formula	symmetry	case	theory	remark	ΔE_f [eV]
elpasolite Rb2NaInF6	-	neutral F self-interstitial (F_i), 30-atom cell, from the pure elements	HSE06	doubtful: it includes the strain energy of another functional's geometry	0.99
AlB2-type HfB2	P6/mmm, no. 191	neutral vacant B site (Va_B), 24-atom cell, Hf-rich	r²SCAN	-	2.13
ZrTaSn2Se8	P2/m	neutral Sn vacancy, 36-atom cell, from the pure elements	r2SCAN+D3(BJ)+SOC	doubtful: it includes the strain energy of another functional's geometry	2.95
WMoRu6	P-3m1, no. 164	neutral antisite Mo on the Ru sublattice (Mo_Ru) (next to 3 Mo, 8 Ru and 1 W), 48-atom cell, from the pure elements	HSE06	doubtful: it includes the strain energy of another functional's geometry	0.46